Calculated properties

Within r2SCAN, a dilute Ge solute in C40 TiSi2 [#180] is found to have a Si-site substitutional solution enthalpy of Ge of 0.31 eV, a ΔH_sol(Ge on Si site) at saturation of 0.31 eV and a Ge_Si defect relaxation volume ΔV_rel of 2.7 Å³.